{"compound": "Ti4AlSi4Ge3", "space_group": "C2", "method": "r2SCAN", "density [g/cc]": 5.069, "average nearest-neighbor distance ⟨d_NN⟩ [Å]": 2.575, "lattice parameter a [Å]": 8.699, "lattice constant b [Å]": 8.422, "unit-cell edge length c [Å]": 4.907, "β (conventional cell) [deg]": 90.29}
{"compound": "B2AlP2As", "space_group": "P3m1", "method": "PET-OMat-S (machine-learned potential)", "V/N [Å^3/atom]": 15}
{"compound": "NiAsP", "space_group": "Pca21", "system": "neutral P vacancy defect, 24-atom cell", "method": "PBEsol", "average outward displacement of the defect's nearest neighbors [Å]": -0.222, "greatest distance moved by any host atom [Å]": 1.039}
{"compound": "FePtNi6", "space_group": "P4/mmm", "system": "neutral Fe-on-Ni antisite (next to 8 Ni and 4 Pt), 32-atom cell", "method": "PBEsol", "average outward displacement of the defect's nearest neighbors [Å]": 0.001, "greatest distance moved by any host atom [Å]": 0.007}
{"compound": "Ta2O5", "space_group": "C2/m", "system": "substitutional Sn impurity at the Ta site, 25% Sn", "method": "HSE06@PBE", "calculated E_gap (HOMO-LUMO) [eV]": 3.104, "net spin magnetization integrated over the cell [μ_B]": 1, "maximum local spin moment [μ_B]": 0.318}
{"compound": "GeSb2Se4", "space_group": "R3m", "system": "substitutional As impurity at the Se site (next to 3 Sb), 1 in 16", "method": "rev-vdW-DF2", "substitutional energy [eV]": 0.5}
{"compound": "AlSb", "space_group": "F-43m", "system": "(110) slab, 19.8 Å film", "method": "LDA", "E_vac − E_CBM [eV]": 4.4, "experimental value": "electron affinity 3.65 eV (single crystal, (110) face, photoelectric threshold minus gap)"}
{"compound": "Ga2Al2P3As", "space_group": "Cm", "system": "(010) slab, 9.8 Å film", "method": "r²SCAN+rVV10", "E_vac − E_CBM [eV]": 4.4}
{"compound": "ZrSi2", "space_group": "Fddd", "system": "(001) slab, 11.2 Å film", "method": "PET-OMAD-S (machine-learned potential)", "surface energy σ [J/m^2]": 1.7}
{"compound": "HfTa2Nb3N6", "space_group": "Pm", "method": "LAK", "density of electronic states g(E) within roughly 0.4 eV on either side of the Fermi level [states/eV per atom]": 0.265}
{"compound": "MoCrSi2", "space_group": "P21", "method": "PET-OMat-S (machine-learned potential)", "formation enthalpy [eV per atom]": -0.3}
{"compound": "IrCu2Al3", "space_group": "C2/m", "system": "substitutional Cd impurity at the Al site (14-fold site), 1 in 12", "method": "r2SCAN", "density of electronic states g(E) within roughly 0.4 eV on either side of the Fermi level [states/eV per atom]": 0.224}
{"compound": "hexagonal CdTe", "system": "(10-10) slab, 8.1 Å film", "method": "r²SCAN+rVV10", "ionization potential (IP) [eV]": 5.6, "experimental value": "CdTe (F-43m): ionisation energy 5.7 eV"}
{"compound": "BiSbSe2Te", "space_group": "C2/m", "system": "sheet, 2 layers", "method": "r²SCAN+rVV10", "E_vac − E_CBM [eV]": 4.7}
{"compound": "GaS", "system": "nanosheet", "method": "HSE06@PBE", "calculated max. energy gap near E_F [eV]": 3.234, "calculated E_gap (HOMO-LUMO) [eV]": 3.234}
{"compound": "Mg5ZnO6", "space_group": "Cmmm", "system": "(010) slab, 6.3 Å film", "method": "PBEsol", "ionization potential (IP) [eV]": 4.4}